First-principles data

Task: estimate the optB88-vdW result for rhombohedral V$_{3}$Cr$_{3}$Ge$_{2}$ in R32.
Answer: density of states within about 0.2 eV of the Fermi level 0.512 states/eV per atom

Q: What does GGA-PBEsol give for hexagonal Ni$_{2}$AgCu$_{2}$In in P$\bar{6}$m2?
A: The density of states within about 0.2 eV of the Fermi level is 0.521 states/eV per atom.

Q: What does GGA-PBEsol give for orthorhombic Pd$_{3}$Se in Cmcm?
A: The density of states within about 0.2 eV of the Fermi level is 0.433 states/eV per atom.

Task: estimate the r²SCAN+SOC result for monoclinic Ba$_{2}$MgAgAl$_{4}$ in C2/m (+1.6% axial strain along [010] at fixed cross-section).
Answer: density of states within about 0.2 eV of the Fermi level 0.599 states/eV per atom

Q: What does SCAN give for tetragonal RuPb$_{2}$ in P4/mmm?
A: The density of states within about 0.2 eV of the Fermi level is 0.491 states/eV per atom and the mean Fermi velocity is 4.642 10⁵ m/s.

Q: What does LAK give for monoclinic Co$_{2}$V$_{2}$Se$_{3}$S$_{3}$ in Pm?
A: The density of states within about 0.2 eV of the Fermi level is 0.416 states/eV per atom.

Q: What does r²SCAN give for tetragonal IrRh$_{6}$In in P4/mmm (remark: doubtful: the average over energy may be far from the value at the Fermi level itself, and can even change the other way)?
A: The density of states within about 0.2 eV of the Fermi level is 0.834 states/eV per atom.

Task: estimate the DFT-LDA result for Ba2AuCuAs2 in P-6m2 (at 2 GPa).
Answer: density of states within about 0.2 eV of the Fermi level 0.112 states/eV per atom

Q: What does GGA-PBEsol give for orthorhombic Fe$_{5}$Ir in Cmmm (external pressure of 2.5 GPa)?
A: The density of states within about 0.2 eV of the Fermi level is 0.942 states/eV per atom, the spin polarisation near the Fermi level is 20.90 % and the largest spin moment on one atom is 2.460 μB.

Task: estimate the OFR2 result for cubic Mn$_{2}$FeSi in F$\bar{4}$3m (remark: doubtful).
Answer: density of states within about 0.2 eV of the Fermi level 0.338 states/eV per atom, mean Fermi velocity 1.634 10⁵ m/s, spin polarisation near the Fermi level 68.91 % and largest spin moment on one atom 2.280 μB

Task: estimate the HSEsol result for cubic Cu$_{3}$AsS$_{4}$ in P$\bar{4}$3m.
Answer: density of states within about 0.2 eV of the Fermi level 0.109 states/eV per atom

Task: estimate the r²SCAN result for Cr2TaNbC4 in P2/m.
Answer: density of states within about 0.2 eV of the Fermi level 0.368 states/eV per atom, spin polarisation near the Fermi level 31.20 %, shear modulus (Hill average) 197.9 GPa, Young's modulus (Hill average) 475.0 GPa, largest spin moment on one atom 2.273 μB and Poisson's ratio (Hill average) 0.200